PBEsol+DMFT predicts that VSn2 (0001) (P6222, #180) (12.1 Å film) has a largest lasting moment of a d shell in the paramagnet of 2.914 μB and a largest instantaneous moment of a d shell of 3.253 μB.
PBEsol+DMFT predicts that Sb substituting for V (site 1 of 2) in W2V2S7Se (P1) (1 in 4) has a largest lasting moment of a d shell in the paramagnet of 0.631 μB and a largest instantaneous moment of a d shell of 1.878 μB.
PBEsol+DMFT gives WTiO4 (100) (P21212, #18) (9.3 Å film) a largest lasting moment of a d shell in the paramagnet of 0.102 μB and a largest instantaneous moment of a d shell of 1.240 μB.
PBEsol+DMFT gives CrFe4Rh (F-43m, #216) a largest lasting moment of a d shell in the paramagnet of 3.838 μB and a largest instantaneous moment of a d shell of 4.029 μB.
PBEsol+DMFT gives PtZn5Co3 (Imm2, #44) a largest lasting moment of a d shell in the paramagnet of 0.678 μB, a largest instantaneous moment of a d shell of 1.459 μB and a mass enhancement of the quasiparticles of 2.260.
PBEsol+DMFT gives the Bi_Se defect (site 1 of 4) in W2CrSe4Te2 (P3m1, #156) (1 in 16) a largest lasting moment of a d shell in the paramagnet of 3.097 μB and a largest instantaneous moment of a d shell of 3.402 μB.
PBEsol+DMFT gives the H_i^{×} defect in FeBiO4 (Cmmm, #65) (24-atom cell) a largest lasting moment of a d shell in the paramagnet of 4.653 μB and a largest instantaneous moment of a d shell of 4.689 μB.
PBEsol+DMFT predicts that HfMoO4 (Cmmm, #65) has a largest lasting moment of a d shell in the paramagnet of 1.799 μB and a largest instantaneous moment of a d shell of 2.166 μB.
PBEsol+DMFT predicts that BaV2CoO8 (P-3, #147) has a largest lasting moment of a d shell in the paramagnet of 1.025 μB and a largest instantaneous moment of a d shell of 1.570 μB.
PBEsol+DMFT predicts that Ti3AuH3 (Pm-3n, #223) has a largest lasting moment of a d shell in the paramagnet of 0.196 μB and a largest instantaneous moment of a d shell of 1.646 μB.
PBEsol+DMFT gives Ni5Co6 (C2/m, #12) a largest lasting moment of a d shell in the paramagnet of 0.964 μB, a largest instantaneous moment of a d shell of 1.655 μB and a mass enhancement of the quasiparticles of 2.349.
PBEsol+DMFT gives the Fe_Zn^{×} defect in WFe4Zn (F-43m, #216) (24-atom cell) a largest lasting moment of a d shell in the paramagnet of 2.224 μB and a largest instantaneous moment of a d shell of 2.592 μB.
PBEsol+DMFT gives TiW2Al9 (Fmmm, #69) a largest lasting moment of a d shell in the paramagnet of 0.000 μB, a largest instantaneous moment of a d shell of 1.621 μB and a mass enhancement of the quasiparticles of 1.018.
PBEsol+DMFT predicts that Nb2Cr3Si (R-3m, #166) has a largest lasting moment of a d shell in the paramagnet of 0.117 μB and a largest instantaneous moment of a d shell of 1.944 μB.
PBEsol+DMFT predicts that TaRuSi (010) (P21/m, #11) (3.7 Å film) has a largest lasting moment of a d shell in the paramagnet of 0.118 μB, a largest instantaneous moment of a d shell of 1.526 μB and a mass enhancement of the quasiparticles of 1.067.
PBEsol+DMFT gives Mo3W3Si2 (R32) a largest lasting moment of a d shell in the paramagnet of 0.074 μB, a largest instantaneous moment of a d shell of 1.721 μB and a mass enhancement of the quasiparticles of 1.047.
PBEsol+DMFT predicts that RhCo4 (10-11) (R-3m, #166) (4.4 Å film) has a largest lasting moment of a d shell in the paramagnet of 1.465 μB, a largest instantaneous moment of a d shell of 1.844 μB and a mass enhancement of the quasiparticles of 3.433.
PBEsol+DMFT predicts that Ba2Fe2OSe2F2 (I4/mmm, #139) has a largest lasting moment of a d shell in the paramagnet of 3.820 μB and a largest instantaneous moment of a d shell of 3.845 μB.
PBEsol+DMFT gives the V_O^{×} defect (next to 2 Ni and 2 Zn) in NiZn2O4 (Imma, #74) (28-atom cell) a largest lasting moment of a d shell in the paramagnet of 0.860 μB and a largest instantaneous moment of a d shell of 1.337 μB.
PBEsol+DMFT predicts that the Si_Ge defect in Ni7Ge (Fm-3m, #225) (1 in 4) has a largest lasting moment of a d shell in the paramagnet of 0.279 μB and a largest instantaneous moment of a d shell of 1.046 μB.
PBEsol+DMFT predicts that the (100) surface of FeSeO4 (Pmn21) (11.9 Å film) (remark: not the ground state) has a largest lasting moment of a d shell in the paramagnet of 3.878 μB and a largest instantaneous moment of a d shell of 3.895 μB.
PBEsol+DMFT predicts that Sr2Ni3 (110) (Cmce, #64) (6.7 Å film) has a largest lasting moment of a d shell in the paramagnet of 0.328 μB, a largest instantaneous moment of a d shell of 0.979 μB and a mass enhancement of the quasiparticles of 1.879.
PBEsol+DMFT gives MoRh3Zn2 (110) (P4/mmm, #123) (4.0 Å film) a largest lasting moment of a d shell in the paramagnet of 0.192 μB, a largest instantaneous moment of a d shell of 1.806 μB and a mass enhancement of the quasiparticles of 1.216.
PBEsol+DMFT predicts that FeNiRh4S8 (F-43m, #216) has a largest lasting moment of a d shell in the paramagnet of 1.337 μB, a largest instantaneous moment of a d shell of 2.177 μB and a mass enhancement of the quasiparticles of 1.706.
PBEsol+DMFT predicts that the Mn_Fe defect in FeCo3Ga2 (P4/mmm, #123) (1 in 4) has a largest lasting moment of a d shell in the paramagnet of 3.365 μB and a largest instantaneous moment of a d shell of 3.566 μB.
PBEsol+DMFT predicts that HfFeP (100) (Pnma, #62) (9.3 Å film) has a largest lasting moment of a d shell in the paramagnet of 0.262 μB, a largest instantaneous moment of a d shell of 1.732 μB and a mass enhancement of the quasiparticles of 1.225.
PBEsol+DMFT gives K substituting for Ba in Ba2Nb5O9 (P4/mmm) (1 in 4) a largest lasting moment of a d shell in the paramagnet of 0.137 μB and a largest instantaneous moment of a d shell of 1.547 μB.
PBEsol+DMFT gives the (10-10) face of kotulskite (PdTe) (3.6 Å film) a largest lasting moment of a d shell in the paramagnet of 0.025 μB, a largest instantaneous moment of a d shell of 0.697 μB and a mass enhancement of the quasiparticles of 1.026.
PBEsol+DMFT gives CoCuAl (P21/m) a largest lasting moment of a d shell in the paramagnet of 0.895 μB and a largest instantaneous moment of a d shell of 1.566 μB.
PBEsol+DMFT gives the Li_Si defect in D03 Mn3Si (1 in 8) a largest lasting moment of a d shell in the paramagnet of 2.781 μB and a largest instantaneous moment of a d shell of 3.120 μB.
PBEsol+DMFT gives FePt2Ga (I4/mmm, #139) a largest lasting moment of a d shell in the paramagnet of 2.685 μB and a largest instantaneous moment of a d shell of 2.844 μB.
PBEsol+DMFT predicts that the V_N^{×} defect (next to 2 Ti and 4 W) in Ti2TaW3N6 (Pmm2, #25) (24-atom cell) has a largest lasting moment of a d shell in the paramagnet of 0.051 μB and a largest instantaneous moment of a d shell of 1.438 μB.